Calculated properties

AuCu4Sb (F-43m) by TM => ΔEf 0.01 eV/atom
ZrTiAg (P4/nmm, #129) by r²SCAN => ΔEf -0.07 eV/atom
NiPtAl2 (Fm-3m) by rSCAN => ΔEf -0.86 eV/atom
RhCo2Sn (P4/mmm) by GGA-PBEsol => ΔEf -0.01 eV/atom
ordered Ga₁.₅Al₀.₅PN (Pmm2, #25) by PET-OMat-S (machine-learned potential) => ΔEf -0.38 eV/atom
MoAu₃ (P6₃/mmc, #194) by HSE (remark: doubtful: it includes the strain energy of another functional's geometry) => ΔEf 0.51 eV/atom
Na₃Ta₂BiO₉ (P-3m1, #164) by optB88-vdW (remark: doubtful: it includes the strain energy of another functional's geometry) => ΔEf -2.33 eV/atom
BeHgS₂ (I-42d, #122) by MACE-MPA-0 (machine-learned potential) => ΔEf -0.56 eV/atom
AuInSn (R-3m, #166) by r²SCAN => ΔEf -0.19 eV/atom
MoPt₂Ni (P4/mmm, #123) by MACE-MPA-0 (machine-learned potential) => ΔEf -0.09 eV/atom
TaRuIrAl (Pmmm) by SCAN+rVV10 => ΔEf -0.78 eV/atom
Mg3Cu4Al (P4/mmm) by r2SCAN+D3(BJ)-ATM+SOC => ΔEf -0.12 eV/atom
Nb₃In (P6₃/mmc, #194) by PET-OMAD-S (machine-learned potential) => ΔEf 0.02 eV/atom
Pt₃AuZn₄ (P4/mmm, #123) by LDA+SOC (remark: doubtful: it includes the strain energy of another functional's geometry) => ΔEf -0.44 eV/atom
ordered Cd₀.₂Mg₀.₈S₀.₂Te₀.₈ (Imm2, #44) by AM05 (remark: doubtful: it includes the strain energy of another functional's geometry) => ΔEf -0.78 eV/atom
YNiHgSi₂ (I-4m2, #119) by LDA => ΔEf -0.48 eV/atom